When the reaction SiH4* → SiH3* + H* on Si-terminated CoSi2(111) precovered with 6.3 CH2CHCH2 per nm² (1.12 nm² cell) is calculated with harmonic transition-state theory on r²SCAN+rVV10//rev-vdW-DF2 (remark: the same calculation in rev-vdW-DF2 missed its lab check on clean surfaces' barriers; the barrier may be too high, as the path starts above the reactants' lowest state; the surface itself rearranges; the layer rearranges into a higher form than its reference, and a lower one may exist; the search may have missed a lower arrangement of the layer; the barrier may be too low, as DFT didn't follow the whole path), the log₁₀ of the reaction probability per gas-surface collision at 300 °C, without blocking by the layer is -21.4. We ran harmonic transition-state theory on RPBE//rev-vdW-DF2 on the reaction Ru(cymene)(chd)* → Ru(cymene)* + chd* on Ru(10-15) precovered with 0.6 cymene per nm² (1.69 nm² cell, chd: 1,3-cyclohexadiene, cymene: p-cymene) (remark: the barrier may be far too high, as the path may not begin at the reactant's lowest pose; the layer rearranges into a higher form than its reference, and a lower one may exist; close to its periodic image, so may depend on the cell's size; the search may have missed a lower arrangement of the layer; may be too fast, as any rise to the separated fragments isn't counted) and found that its log₁₀ of the reaction probability per gas-surface collision at 300 °C, without blocking by the layer is -6.9. We ran harmonic transition-state theory on RPBE//rev-vdW-DF2 on the reaction Ir(C2H4)2(acac)* → Ir(C2H4)(acac)* + C2H4* on Ir(111) precovered with 15.5 Zn per nm² (1.61 nm² cell, acac: acetylacetonate) (remark: may be too fast, as any rise to the separated fragments isn't counted) and found that its log10 of the reactive sticking coefficient at 300 °C is -20.8. We ran harmonic transition-state theory on RPBE//rev-vdW-DF2 on the reaction Ni(CH2CHCH2)2* → Ni(CH2CHCH2)* + CH2CHCH2* on Al/Ni-terminated NiAl(110) precovered with 6.4 CH3 per nm² (0.94 nm² cell) (remark: the barrier may be far too high, as the path may not begin at the reactant's lowest pose; the layer rearranges into a higher form than its reference, and a lower one may exist; may be too fast, as any rise to the separated fragments isn't counted) and found that its log₁₀ of the reaction probability per gas-surface collision at 300 °C, without blocking by the layer is -28.8. When the bond-breaking step MoCl5* → MoCl4* + Cl* on aluminum-precovered molybdenum (110), 14.3 Al nm⁻² (1.12 nm² surface supercell) is calculated with harmonic transition-state theory on optB88-vdW//rev-vdW-DF2 (remark: the same calculation in rev-vdW-DF2 missed its lab check on clean surfaces' barriers; may be too fast, as any rise to the separated fragments isn't counted), the log10 of the reactive sticking coefficient at 300 °C is 0.0. When the reaction SiH2Cl2* → SiHCl2* + H* on Co/Si-terminated CoSi(100) precovered with 8.5 Cl per nm² (1.17 nm² cell) is calculated with harmonic transition-state theory on rev-vdW-DF2 (remark: this method missed its lab check on clean surfaces' barriers; the surface itself rearranges; getting through the layer probably has a higher barrier), the log₁₀ of the reaction probability per gas-surface collision at 300 °C, without blocking by the layer is -9.1.